First-principles data

- (0001) face of bare cobalt, ordered monolayer of the carboxylic acid C7HF5O2 (R-COOH → RCOO* + ½ H2, R = pentafluorophenyl), 2.72 × 10¹⁴ molecules/cm², 1 per cell: r2SCAN+rVV10 on rev-vdW-DF2 geometries (remark: this kind of calculation missed its lab check; such changes were mostly too negative) change in work function on coating -0.15 eV
- H/Ge(100)-(2×1) with H-Ge-Ge-H dimers, etch step (*Ge)2(*GeH)GeCl + HF(g) → (*Ge)2GeClF + *GeH2 (HF breaking the Ge-Ge dimer bond), cell area 1.28 nm²: rev-vdW-DF2//r2SCAN+rVV10 (remark: not checked against measurements) adsorption energy before reaction (negative if bound) -0.35 eV, reaction energy (from the separated reactants to the product) -0.35 eV
- bare θ-TaN(0001), ending in Ta, surface Ta atom (bonded to 3 N, and to Cl of the adsorbate; level with the adsorbate-free surface's top heavy atom; one of 5 alike) beside reacted HfCl4 (split into Cl2Hf (on Ta) and 2 × Cl (on Ta)), coverage 1.12 per nm²: r2SCAN ΔSCF on r2SCAN+rVV10 geometries (remark: its lab check passed, but had no case like this; the surface is metastable, as it has a lower form; its calibration, in a metal, may not carry over; other products may be lower) core-level Ta 4f7/2 binding energy (from the Fermi level, calibrated to one measured line) 22.77 eV
- the aqueous cleavage of the Si-F bond of Si(SiH3)3-F (a cluster model of silicon after a halogen's etch) by water, no further explicit waters, etchant at 1 mol/L, direct path with no adduct: LC-ωPBE-D3(BJ)/SMD//B3LYP-D4 (remark: this method missed its lab check; the change with temperature is unreliable) log10 of the Eyring rate per bond in s⁻¹ (80 °C, in pure water) -7.1, log10 of the Eyring rate per bond in s⁻¹ (160 °C, in pure water) -4.2
- decomposition of surface-bound OC(O)CC(O)O to surface-bound OC(O)CCO and oxygen adatom on Ir(100): RPBE//rev-vdW-DF2 (remark: not checked against measurements) reaction energy (each species adsorbed separately) 0.27 eV
- cubic BN, B_N, charge +4, C3v symmetry, atom: the defect's B, with 3 N and 3 B as neighbours: PBEsol at r2SCAN's lattice single-atom (Einstein) wavenumber (stiffest axis, with all other atoms held) 709 cm-1
- amorphous In2O3 (a-In2O3), In atom (neighbours O at 2.01, 2.10, 2.12 and 2.65 Å; nearest metal In at 3.09 Å; 2.46 Å from the defect) with the most spin in its sphere at an O vacancy holding one H (charge 0; as H on metal; the missing O was bonded to 4 In; nearest metals In at 2.4 Å, In at 2.5 Å, In at 2.5 Å, In at 2.5 Å and In at 2.6 Å): DFT-r2SCAN (remark: a learned potential made the glass; it may ionize in a larger cell; this form is never the stable one in HSE06) net s spin on the atom (in its PAW sphere) 0.105 electrons, net p spin on the atom (in its PAW sphere) 0.075 electrons, net d spin on the atom (in its PAW sphere) 0.005 electrons
- amorphous In-Zn oxide (In:Zn = 1:5), O atom (bonded to 4 Zn; 2.97 Å from the defect) at an O vacancy holding one H (charge +1; as H on metal; the missing O was bonded to 4 Zn; nearest metals Zn at 1.9 Å, Zn at 2.0 Å, Zn at 2.1 Å, Zn at 3.1 Å and Zn at 3.1 Å): DFT-r2SCAN (remark: not checked against measurements; a learned potential made the glass; without the cell's charged background, about 0.2 eV higher per unit of positive charge; with the core hole its sign may differ) initial-state O 1s binding-energy shift (relative to its element's mean in the defect-free film) 0.12 eV, initial-state O 1s binding-energy shift (relative to the same atom without the defect) -0.05 eV
- amorphous Ga-Zn oxide (Ga:Zn = 1:5), Zn atom (bonded to 4 O; 3.93 Å from the defect) at interstitial H (charge -1; as a hydroxyl; nearest metals Zn at 2.5 Å, Zn at 2.5 Å, Zn at 2.6 Å, Zn at 2.6 Å and Zn at 2.9 Å): DFT-r2SCAN (remark: not checked against measurements; a learned potential made the glass; it may ionize in a larger cell; metals trap two of the electrons, and in HSE06 such forms are almost never as stable as charge +1; includes a lasting rearrangement of the glass; without the cell's charged background, about 0.2 eV higher per unit of positive charge; with the core hole its sign may differ) initial-state Zn 1s binding-energy shift (relative to its element's mean in the defect-free film) 0.25 eV, initial-state Zn 1s binding-energy shift (relative to the same atom without the defect) -0.04 eV
- wurtzite AlN [P63mc], nearest-neighbor Ga_Al–Va_Al pair, μ_tot(q = -1) = 2 μB, μ_tot(q = -2) = 1 μB: DFT-r2SCAN (remark: this method missed its lab check) transition level above valence band (-1/-2) 1.89 eV, transition level below conduction band (-1/-2) 3.01 eV
- α-Al2O3, nearest-neighbor Mg_Al–Zn_Al pair, charge 0, spin 1, about C1 symmetry, nucleus: Zn with 6 O at 1.92 to 2.24 Å, part of the defect, 2.24 Å from the atom with the most spin: DD-PBE0 on HSE06 geometries (remark: the sign means little, as η is near 1) quadrupole coupling eQVzz/h of ⁶⁷Zn -18.1 MHz
- F-43m GaSb containing 5.5×10²⁰ cm⁻³ of S_Sb defects (3.12% of Sb sites), periodically repeated neutral impurities, r2SCAN+rVV10 lattice of the pure host: DFT-r2SCAN (remark: the same calculation in HSE06 missed its lab check) change from spin-orbit coupling in the optical effective mass (undoped host with as many electrons in rigid bands) 1 %